## BaZnAsF [P4/nmm], neutral missing barium atom, calculated in a cell of 32 atoms
r²SCAN results
average nearest-neighbor outward relaxation at the defect site: 0.254 angstrom
maximum host-atom displacement: 0.255 angstrom